## O + Ti system (two neutral atoms in free space), lowest electronic state found, head-on collision, by centre-of-mass energy
scalar-relativistic r2SCAN results
remark: not checked against measurements; r2SCAN's free Ti atom has a configuration that isn't the lowest in CCSD(T)
r_min at 1 eV: 1.192 Å
r_min at 3 eV: 1.158 Å
r_min at 10 eV: 1.068 Å
r_min at 30 eV: 0.923 Å
r_min at 100 eV: 0.731 Å

## F + Pb system (two neutral atoms in free space), lowest electronic state found, head-on collision, by centre-of-mass energy
scalar-relativistic MP2 results
remark: not checked against measurements
r_min at 300 eV: 0.745 Å
r_min at 1000 eV: 0.524 Å
r_min at 3000 eV: 0.3552 Å

## isolated system of two neutral silver atoms, lowest electronic state found, head-on collision, by centre-of-mass energy
scalar-relativistic LDA results
remark: not checked against measurements
r_min at 1 eV: 1.936 Å
r_min at 3 eV: 1.851 Å
r_min at 10 eV: 1.681 Å
r_min at 30 eV: 1.470 Å
r_min at 100 eV: 1.201 Å
r_min at 300 eV: 0.947 Å

## an isolated pair of neutral Ni and Nb atoms, lowest electronic state found, head-on collision, by centre-of-mass energy
scalar-relativistic LDA results
remark: not checked against measurements
r_min at 1000 eV: 0.600 Å
r_min at 3000 eV: 0.4208 Å